Computed values

Q: What does HSE06 on r²SCAN+rVV10 geometries give for monolayer GaS on a polar monolayer of α-In2Se3-type Ga2S3 (1×1 on 1×1 cells, the polar layer strained to fit, the polar layer's dipole towards GaS, which lies on its fourfold side) (remark: not checked against measurements)?
A: The computed bandgap is 2.23 eV.

Task: estimate the HSE06 on r²SCAN+rVV10 geometries result for polar orthorhombic (Pca21) Hf0.5Zr0.5O2 with Ga on 6.25% of the cation sites and compensating vacancies on 1.56% of the O sites ((001) film at -3% biaxial strain, one quasi-random Hf15Zr15Ga2O63 cell, uniform polarization reversal with oxygen crossing the cation planes, through Pbcm).
Answer: computed bandgap (at the transition state) 4.95 eV

Q: What does HSE06 on r²SCAN+rVV10 geometries give for TiO2:Mg,F (rutile, 1 Mg_Ti + 2 F_O in 8 f.u.) (lowest-energy configuration in the search, zero-stress geometry, symmetry C2/m) (remark: not checked against measurements)?
A: The computed bandgap is 3.74 eV.

Task: estimate the r²SCAN+rVV10 result for polar orthorhombic Hf0.5Zr0.5O2 (space group 29) with a cation-site Ge fraction of 6.25% ((001) film, -2% biaxial strain, one Hf15Zr15Ge2O64 SQS) (remark: not checked against measurements).
Answer: computed bandgap (counting any defect levels) 4.32 eV

Q: What does HSE06 on r²SCAN+rVV10 geometries give for polar orthorhombic (Pca21) Hf0.5Zr0.5O2 with Sc on 6.25% of the cation sites and compensating vacancies on 1.56% of the O sites (stress-free, one quasi-random Hf15Zr15Sc2O63 cell) (remark: not checked against measurements)?
A: The computed bandgap (counting any defect levels) is 5.02 eV.

Q: What does PBEsol give for oxygen-doped wurtzite Al0.75Sc0.25N (6.25% of the anion sites) with 2.08% compensating cation vacancies ((0001) film, -1% biaxial strain, one Al35Sc12N45O3 SQS) (remark: the same calculation in HSE06 missed its lab check)?
A: The computed bandgap (counting any defect levels) is 3.31 eV.

Task: estimate the PBEsol result for single-layer NbOI2 with the NbOI2 structure (ε_biaxial = +2%, optimised from a polar initial guess) (remark: not checked against measurements).
Answer: computed bandgap 0.82 eV

Q: What does HSE06 on r²SCAN+rVV10 geometries give for Al0.75Sc0.25N (wurtzite), La content 16.7% of cation sites (biaxially strained (-3%) (0001) film, single Al28Sc12La8N48 SQS, coherent polarization reversal through the layered hexagonal phase)?
A: The computed bandgap (at the transition state) is 2.67 eV.